Computed values

[Boltzmann equation in r2SCAN] Al2GeSe (space group I-42d, No. 122): coherence fraction κC/(κP + κC) at 300 K from r2SCAN BTE calculations = 1.16 %, lattice thermal conductivity anisotropy κ_max/κ_min at 300 K (r2SCAN) = 1.06, lattice thermal conductivity along the least conductive direction at 300 K (r2SCAN) = 21.62 W/(m·K), mode-averaged phonon linewidth normalized by frequency at 300 K with the r2SCAN meta-GGA = 0.8 %, isotropic average of the lattice thermal conductivity tensor at 300 K (Boltzmann transport, r2SCAN meta-GGA) = 22.48 W/(m·K)
[Boltzmann equation in r2SCAN] Zn5In2Te8 (space group I-4m2): coherence fraction κC/(κP + κC) at 300 K from r2SCAN BTE calculations = 2.11 %, κL,max/κL,min at 300 K (r2SCAN, BTE) = 1.02, lattice thermal conductivity along the least conductive direction at 300 K (BTE, r2SCAN) = 4.14 W/(m·K), mean relative spectral width of the phonon modes at 300 K from Boltzmann transport theory at the r²SCAN level = 1.29 %, isotropic average of the lattice thermal conductivity tensor at 300 K (Boltzmann transport, r2SCAN meta-GGA) = 4.20 W/(m·K), r2SCAN orientationally averaged lattice thermal conductivity κ_lat for 20 nm grains at 300 K = 1.25 W/(m·K)
[Boltzmann equation in r2SCAN] RbSb2Se4 (space group P-1, No. 2): coherence fraction κC/(κP + κC) at 300 K from r2SCAN BTE calculations = 28.87 %, κL,max/κL,min at 300 K (r2SCAN, BTE) = 2.36, lattice thermal conductivity along the least conductive direction at 300 K (BTE, r2SCAN) = 0.29 W/(m·K), mean relative spectral width of the phonon modes at 300 K from Boltzmann transport theory at the r²SCAN level = 4.77 %, directionally averaged lattice contribution to the thermal conductivity at 300 K (DFT, r2SCAN) = 0.502 W/(m·K)
[Boltzmann equation in r2SCAN+rVV10] Cd2Ge2AsP3 (space group C2): coherence fraction κC/(κP + κC) at 300 K from r2SCAN BTE calculations = 0.51 %, κL,max/κL,min at 300 K (r2SCAN, BTE) = 1.14, lattice thermal conductivity along the least conductive direction at 300 K (BTE, r2SCAN) = 9.58 W/(m·K), mean relative spectral width of the phonon modes at 300 K from Boltzmann transport theory at the r²SCAN level = 0.83 %, mean phonon thermal conductivity κph at 300 K calculated using r2SCAN with van der Waals corrections = 10.2 W/(m·K)